Computed values

[r2SCAN on HSE06 geometries] bixbyite In2O3 in Ia-3, Sn on In's site next to a vacancy of In, charge -1, spin 1/2, on the In site with 6 O at a mean 2.18 Å and the In site with 6 O at a mean 2.19 Å, about C1 symmetry, nucleus: O with 3 In at 2.10 to 2.13 Å, 3.04 Å from the atom with the most spin (remark: this charge is never the stable one): electric quadrupole interaction constant eQV_zz/h of O-17 = 2.11 MHz, spin density integrated over the atom's Voronoi cell = 0.091 electrons
[transition-state theory on rev-vdW-DF2//r2SCAN+rVV10] Si(100)-(2×1), with one H on each dimer atom, reaction Si-H* + Mo(NMe2)4 → Si-NMe2* + MoH(NMe2)3 (Mo(NMe2)4 = tetrakis(dimethylamido)molybdenum), 1.18 nm² cell, gas at 10 Pa (remark: this method missed its lab check on sticking probabilities; an electron probably moves on adsorption; from a constrained structure, not a true saddle; with estimated vibrations): log10(net TOF / s⁻¹) at 150 °C, without competing reactions = -4.8, log10(net TOF / s⁻¹) at 250 °C, without competing reactions = -4.1, log10(net TOF / s⁻¹) at 350 °C, without competing reactions = -3.6, log10(net TOF / s⁻¹) at 450 °C, without competing reactions = -3.2
[r2SCAN with HSE06 band edges + a polaron self-interaction correction] tetragonal BaTiO₃, Zn_Ti center (remark: the perfect host is probably unstable at 0 K; a charge may not be stable; such peaks were too low in GaN): PL band maximum ħω_max for radiative capture of a CBM electron in charge state -1 = 2.08 eV
[PBEsol ΔSCF on r2SCAN+rVV10 geometries] Mo(110)-(2×1) with 0.5 ML of O in threefold hollow sites, Mo atom (in Cl4Mo; bonded to 4 Cl, and to 2 O of the surface) of reacted MoCl5 (split into Cl4Mo (on Mo and O) and Cl (on Mo)), surface concentration Γ = 0.89 nm⁻² (remark: its lab check passed, but had no case like this; other products may be lower; about the mean of a spin-split line; less sure for a transition metal in a compound): Mo 3d5/2 binding energy (referenced to the Fermi level, calibrated to one measured line) = 228.71 eV, Mo 3d5/2 BE shift from the substrate signal = 0.81 eV
[ωB97M-V/C-PCM//B3LYP-D4] Ge-Sn bond oxidation in an aqueous medium with H₂O₂ as the oxidizing agent (GeSn represented by a GeH₃-SnH₃ cluster), 3 additional explicit water molecules, 1 M etchant, single-step oxidation (remark: this method missed its lab check): largest free energy barrier at 25 °C measured from the reactants or any preceding minimum = 159.0 kJ mol⁻¹, common logarithm of the transition-state theory (TST) rate per bond per second in 1 molar etchant at 25 °C = -15.1
[DFT-r2SCAN] HfZrO4 in Pc, Al on Zr's site next to a vacancy of O, polar orthorhombic phase, Hf and Zr in alternate (001) planes, charge +1, on the O site with 2 Zr at 2.04 to 2.16 Å and 1 Hf at 2.13 Å (remark: such values missed their lab check): initial-state O 1s core-level binding energy shift relative to the pristine crystal for an atom 3.1 Å from the defect center = 0.16 eV, initial-state contribution to the O 1s XPS binding-energy shift from the pristine crystal, averaged over 2 atoms 3.2 Å from the defect centre = 0.19 eV, initial-state O 1s core-level binding energy shift relative to the pristine crystal for an atom 3.3 Å from the defect center = 0.27 eV, initial-state O 1s core-level binding energy shift relative to the pristine crystal for an atom 3.4 Å from the defect center = 0.51 eV, initial-state O 1s core-level binding energy shift relative to the pristine crystal for an atom 3.7 Å from the defect center = 0.15 eV, initial-state O 1s core-level binding energy shift relative to the pristine crystal for an atom 4.9 Å from the defect center = 0.38 eV
[LC-ωPBE-D3(BJ)/SMD//B3LYP-D4] the aqueous cleavage of the Zn-O bond of Zn(OH)(H2O)2-OGa(OH)2(H2O) (a cluster model of an oxide of In, Ga, Zn or Sn, such as IGZO or ITO) by HF, 3 further explicit waters, etchant at 1 mol/L, a path on which the metal first binds the new group (remark: this method missed its lab check; the change with temperature is unreliable; the metal has fewer neighbors than in many solids, so may react far more easily than its film; the metal may hold too few waters; ωB97M-V's barriers on metals are below measured ones; forms with a further bridge, which can be much lower, were left out): common logarithm of the transition-state theory (TST) rate per bond per second in 1 molar etchant at 80 °C = 8.6
[ωB97M-V//ωB97X-D3(BJ)] gaseous GeH(NH2)3, name: triaminogermane (remark: not checked against measurements): first vertical ionization energy = 9.28 eV, IE_ad = 8.61 eV
[PBE0-D3(BJ)//ωB97X-D3(BJ)] gaseous TiBr⁺, triplet, cation of: titanium monobromide (remark: the singlet is spin-contaminated, so the true gap is probably about twice this): triplet-to-singlet electronic energy change = 0.40 eV
[PBEsol on r2SCAN+rVV10 geometries] Sc-substituted rutile TiO₂ (8-f.u. supercell, 2 Sc_Ti, 1 oxygen vacancy), most stable structure found, monoclinic Cm, (110) film epitaxially constrained to MoO₂, axes referred to ideal rutile with a ≤ b (remark: this method missed its lab check; for one orientation of the dopants): optical dielectric constant ε_opt (E ∥ a) = 5.17, clamped-ion permittivity along the b axis = 5.11, cc component of the high-frequency dielectric tensor ε∞ = 5.99
[DD-PBE0] interstitial O in amorphous In-Ga-Zn-O with an In:Ga:Zn atomic ratio of 4:1:1, at a site where it rests at charge 0 as a peroxide ion, with O bonded to Ga at 1.94 Å, Zn at 2.11 Å, In at 2.47 Å, and O bonded to In at 2.25 Å, In at 2.29 Å, Fermi level at the conduction band minimum, against ½O2 (remark: a learned potential made the glass; not checked against measurements, and a related check on crystals missed; a single hole may be bound too weakly; one site in one model): formation energy at charge -1 = -0.15 eV
[rev-vdW-DF2] GaN(0001), with OH on three in four of the top Ga atoms and H2O on the rest, band of the O-H stretch of weakly hydrogen-bonded OH bonded to Ga (5 modes per cell), 1.0 nm² cell (remark: the slab has an unscreened polarization field): average length of the stretching bonds = 0.981 angstrom
[r2SCAN on PBEsol geometries] W in Im3̄m, no. 229, H atoms dispersed at random in the lattice interstices, c = 6.0/100 per lattice site: N(EF) = 0.44 states/(eV atom)
[scalar-relativistic r2SCAN] isolated neutral Ni–Mo atom pair, lowest electronic state identified: energy spacing of the two most stable electronic configurations identified at an interatomic distance of 0.9 Å = 0.80 eV, energy spacing of the two most stable electronic configurations identified at an interatomic distance of 1 Å = 0.51 eV, energy spacing of the two most stable electronic configurations identified at an interatomic distance of 1.1 Å = 0.31 eV, energy spacing of the two most stable electronic configurations identified at an interatomic distance of 1.2 Å = 0.25 eV, energy spacing of the two most stable electronic configurations identified at an interatomic distance of 1.3 Å = 0.34 eV, energy spacing of the two most stable electronic configurations identified at an interatomic distance of 1.4 Å = 0.44 eV
[RPBE//rev-vdW-DF2] the reaction Ta((CH3)3CN)(N(CH3)2)3(g) + 3 Al(CH3)3(g) → Al3Ta(s) + CH3C(CH2)CH3(g) + 3 CH3NCH2(g) + 5/4 C2H4(g) + HCN(g) + 3/2 H2(g) + 11/2 CH4(g) (remark: this method missed its lab check, putting depositions too far uphill): ΔEel for the reaction = 2.39 eV, ΔG_rxn (200 °C, each gas at 1 bar) = -3.49 eV, ΔG_rxn (300 °C, each gas at 1 bar) = -4.58 eV, ΔG_rxn (400 °C, each gas at 1 bar) = -5.66 eV
[r2SCAN+rVV10] strontium-doped tetragonal ZrO₂ (space group P42/nmc) with Sr on 6.25% of its cation sites and compensating vacancies on 3.12% of its O sites, epitaxially strained to the (111) plane of the polar phase at +2% biaxial strain, in its own lowest-energy orientation, single Zr₃₀Sr₂O₆₂ SQS (remark: this method missed its lab check; the tetragonal cell is distorted, and is tetragonal only on average; linear only in small fields): tr(ε^S)/3 (static, relative) = 55.5, static ε^S33 in the film frame, fourfold axis at ~55° to the film normal = 26.7, lowest principal low-frequency permittivity at constant strain, electronic plus ionic = 22.5, middle principal static relative permittivity at fixed strain = 43.4, greatest principal value of the static relative permittivity tensor at zero strain change = 100.4